Computed values

formula & space group & case & method & remark & result \\
\hline
LaZnAl & C2/m, monoclinic & (1 1 0) surface, 3.9 Å thick film & DFT (r2SCAN) & - & density of states within about 0.2 eV of the Fermi level 1.202 states/eV per atom \\
Sr3PdCu & - & (010)-oriented film, thickness: approx. 8 Å, indexing: ordered cell, substitution: Na for outermost Sr & DFT (r2SCAN) & - & density of states within about 0.2 eV of the Fermi level 0.495 states/eV per atom \\
Sc4ZrRh5 & P4/mmm & (110) surface, 9.1 Å film & optB88-vdW & doubtful & density of states within about 0.2 eV of the Fermi level 0.642 states/eV per atom \\
Hf2ZnSi & - & (010)-oriented film, thickness: approx. 9 Å, indexing: ordered cell, substitution: Cd for outermost Zn & hybrid DFT (HSE06) & - & density of states within about 0.2 eV of the Fermi level 0.627 states/eV per atom \\
YbHg & Pm-3m, cubic & (1 1 0) surface, 10.4 Å thick film & DFT (r2SCAN) & doubtful & density of states within about 0.2 eV of the Fermi level 2.025 states/eV per atom \\
CaMg4Ag2 & P42/mnm, tetragonal & (0 0 1) surface, 11.3 Å thick film & hybrid DFT (HSE06) & doubtful & density of states within about 0.2 eV of the Fermi level 0.339 states/eV per atom \\
MgTi2Nb & P4/mmm, tetragonal & (1 1 0) surface, 9.3 Å thick film & r2SCAN+SOC & - & density of states within about 0.2 eV of the Fermi level 1.349 states/eV per atom \\
Sc3Ir2Ga4 & - & (001) film, about 14 Å thick (on the ordered crystal's own axes), with Zn for the outermost Ga & DFT-PBEsol & - & density of states within about 0.2 eV of the Fermi level 0.660 states/eV per atom \\
Ti2IrGe2 & P4/mnc, tetragonal & (1 0 0) surface, 6.4 Å thick film & r2SCAN+SOC & - & density of states within about 0.2 eV of the Fermi level 0.585 states/eV per atom \\
Ru2CoNi & P-6m2, hexagonal & (11-20) surface, 6.5 Å thick film & DFT (r2SCAN) & - & density of states within about 0.2 eV of the Fermi level 1.161 states/eV per atom; spin polarisation near the Fermi level -11.16 %; largest spin moment on one atom 1.979 μB \\
monoclinic NiTi & - & (1 0 0) surface, 5.6 Å thick film & DFT (LDA) & - & density of states within about 0.2 eV of the Fermi level 1.204 states/eV per atom \\
CrSnO4 & I-4m2, tetragonal & (1 0 0) surface, 5.7 Å thick film & BEEF-vdW & - & density of states within about 0.2 eV of the Fermi level 0.314 states/eV per atom; spin polarisation near the Fermi level 100 %; largest spin moment on one atom 2.249 μB \\
PdAg3 & Pmmn, orthorhombic & (1 0 0) surface, 4.7 Å thick film & DFT-PBEsol & - & density of states within about 0.2 eV of the Fermi level 0.369 states/eV per atom \\
Ca4Pt2Pd & R-3m, rhombohedral & (10-11) surface, 8.3 Å thick film & MS1 & - & density of states within about 0.2 eV of the Fermi level 0.462 states/eV per atom \\
FeCo3Ni8 & P-31m, trigonal & (10-10) surface, 3.7 Å thick film & DFT-PBEsol & - & density of states within about 0.2 eV of the Fermi level 1.517 states/eV per atom; spin polarisation near the Fermi level -78.45 %; largest spin moment on one atom 2.765 μB \\
ZnSnSbBi & - & (11-20) film, about 9 Å thick (on the ordered crystal's own axes) & DFT (LDA) & - & density of states within about 0.2 eV of the Fermi level 0.149 states/eV per atom \\
YRh4Ga2Al & R-3m & (10-10) surface, 6.2 Å film & hybrid DFT (HSE06) & - & density of states within about 0.2 eV of the Fermi level 0.334 states/eV per atom \\
Li8Pb3 & C2/m & (110) surface, 4.0 Å film & DFT (r2SCAN) & - & density of states within about 0.2 eV of the Fermi level 0.188 states/eV per atom \\
Y3Rh2PdIn3 & P-62m, hexagonal & (10-10) surface, 12.9 Å thick film & WC & - & density of states within about 0.2 eV of the Fermi level 0.723 states/eV per atom \\
W2Mo2Co & Cm & - & HISS & - & density of states within about 0.2 eV of the Fermi level 0.472 states/eV per atom; spin polarisation near the Fermi level 1.07 %; largest spin moment on one atom 2.079 μB \\
IrRhNi2Al4 & P4/mmm, tetragonal & (1 1 0) surface, 6.2 Å thick film & N12 & doubtful & density of states within about 0.2 eV of the Fermi level 0.496 states/eV per atom \\
MnNiSe2 & P-3m1 & (10-10) surface, 6.3 Å film & r2SCAN+rVV10 & - & density of states within about 0.2 eV of the Fermi level 0.556 states/eV per atom; spin polarisation near the Fermi level 23.07 %; largest spin moment on one atom 4.376 μB \\
Y2GeAs & Cmcm & (001) surface, 7.9 Å film & DFT (LDA) & - & density of states within about 0.2 eV of the Fermi level 0.533 states/eV per atom \\
YTaN2 & Pnma, orthorhombic & (0 1 0) surface, 8.0 Å thick film & hybrid DFT (HSE06) & - & density of states within about 0.2 eV of the Fermi level 0.263 states/eV per atom \\